crystal & case & theory & remark & result \\
\hline
rutile TiO2 & (001) film strained 50% of the way to the lattice of SnO2, space group I-4, the ideal rutile cell's axes a ≤ b, single domain at 0 K and fixed strain & PBEsol & the same calculation in r2SCAN+rVV10 missed its lab check; undoped rutile TiO2 comes out much too soft & orientationally averaged static dielectric constant 202; static relative permittivity along the film normal 335; static dielectric constant along a 136; static permittivity ε$_b$ 136; static dielectric tensor component ε$_{cc}$ 335 \\
polar o-Hf$_{0.5}$Zr$_{0.5}$O$_2$ with 6.25% of the cations replaced by Ca and 3.12% of the O sites left vacant as compensation & (001) film, ε$_{xx}$ = ε$_{yy}$ = 0%, single SQS cell (Hf$_{15}$Zr$_{15}$Ca$_2$O$_{62}$) & r2SCAN+rVV10 & not checked against measurements & direction-averaged clamped-strain static permittivity 22.8; static relative permittivity ε$_r$ along the film normal at constant strain 25.1; ε$_∞$ (mean) 4.76; static dielectric constant for E ∥ a (long axis), clamped cell 19.9; κ along b (static, fixed strain) 23.2; ε$_{cc}$(0) at fixed strain, c being the polar axis 25.1 \\
P21/c HfO$_2$ with 6.25% of the cations replaced by La and 3.12% by Mo & fully relaxed Hf$_{29}$La$_2$MoO$_{64}$ supercell, one special quasi-random structure & r2SCAN & - & direction-averaged clamped-strain static permittivity 19.8; smallest principal component of the clamped static dielectric tensor 15.8; median principal value of the static relative permittivity tensor, constant strain 20.5; greatest principal value of the static relative permittivity tensor at zero strain change 23.2 \\
Sc-doped monoclinic ZrO$_2$ (P21/c) with Sc on 6.25% of cation sites and charge-compensating vacancies on 1.56% of O sites & Zr$_{30}$Sc$_2$O$_{63}$ SQS supercell, one configuration, matched to the polar phase's (111) plane at +3% biaxial strain, own lowest-energy orientation & r2SCAN & not checked against measurements & direction-averaged clamped-strain static permittivity 21.5; out-of-plane static permittivity at fixed strain, long axis about 55° and twofold axis about 55° from the film normal, with the normal inside the obtuse monoclinic angle 21.7; ε$_∞$ (mean) 4.92; smallest principal component of the clamped static dielectric tensor 17.7; median principal value of the static relative permittivity tensor, constant strain 22.4; greatest principal value of the static relative permittivity tensor at zero strain change 24.3 \\